r²SCAN with HSE06 band edges gives an As substitutional on Se in orthorhombic PtGeSe [Pca21] (at the chemical potential limit most favorable to the defect) a defect formation energy at the valence band maximum (q = 0) of 0.81 eV and a defect formation energy at the valence band maximum (q = -1) of 0.82 eV.

DFT (r2SCAN) predicts that a dilute Co solute in Bi2Ir2O7 [Fd-3m] (remark: it replaces Bi) has a dissolution enthalpy under solute-saturated conditions of 0.04 eV, a volume change ΔV of -9.4 Å³ per solute atom and a μ_solute of 2.5 Bohr magnetons.

DFT (r2SCAN) gives the (100) surface of YFeRh4Ga2 [P4/mmm] (ending in FeRh2Ga over YRh2Ga and, on the other side, ending in YRh2Ga over FeRh2Ga) an averaged surface energy E_surf of 1.74 J m-2 and an average isotropic surface stress (positive = tensile) of 4.0 N/m.

hybrid DFT (HSE06) gives a Zr substitutional on Zn in rhombohedral indium gallium zinc oxide [R3m] (remark: further charges may be stable) a trap level Et − Ev (2+/+) of 2.92 eV, a trap depth Ec − Et (2+/+) of 0.11 eV, a trap level Et − Ev (+/0) of 3.00 eV and a trap depth Ec − Et (+/0) of 0.03 eV.

hybrid DFT (HSE06) predicts that a defect pair of a Ge substitutional on Al and a vacant N site in wurtzite aluminum nitride [P63mc] has a net spin moment at charge +3 of 1 Bohr magnetons, a net spin moment at charge +2 of 0 Bohr magnetons, a net spin moment at charge +1 of 1 Bohr magnetons, a net spin moment at charge 0 of 0 Bohr magnetons and a net spin moment at charge -2 of 0 Bohr magnetons.

DFT (r2SCAN) gives a configurationally random alloy of Ta2.5V2.5Ge3 [I4/mcm] a mixing energy of 28.2 meV/atom, a symmetric Margules parameter W of 0.180 eV per shared site, a net magnetic spin moment μ_spin of 0.00 μ_B/atom, a D_calc of 10.87 g cm⁻³ and a relative volume of mixing ΔV_mix/V_Vegard of 0.8 %.

DFT (r2SCAN) gives monoclinic Cr3Se4 a net magnetization of 1.4 μ_B/atom.

hybrid DFT (HSE06) predicts that the (110) surface of monoclinic La15GdO24 [C2] (top layer LaO2, then La3O4, from the bulk band edges) has an electron affinity of 0.0 eV.